Simulation summary

Q: What does DFT (r2SCAN) give for Cd incorporated on the Au sublattice (next to 9 Au and 3 Cu) in Au3Cu2 (space group R-3m) (1/21 substitution)?
A: The DOS within ~0.4 eV of EF is 0.294 states/eV per atom.

Q: What does BEEF-vdW give for Cd substituting for Au (site 2 of 2) in MgAu6Ag (space group P-6m2) (1 in 18) (remark: doubtful)?
A: The DOS within ~0.4 eV of EF is 0.316 states/eV per atom.

Q: What does hybrid DFT (HSE06) give for LaAgZn2 (space group Pnma)?
A: The DOS within ~0.4 eV of EF is 0.598 states/eV per atom.

Q: What does r2SCAN-L give for a neutral Sb vacancy (next to 4 Ag and 2 Sn) in AgSn4Sb5 (space group I4/mmm) (50-atom cell)?
A: The DOS within ~0.4 eV of EF is 0.491 states/eV per atom.